Simulation summary

DFT (r2SCAN) predicts that Mg5Ga5Al2 (C2/m) has a reflectance (450 nm) of 80 %, a reflectance (550 nm) of 79 %, a reflectance (633 nm) of 79 % and a reflectance (650 nm) of 79 %.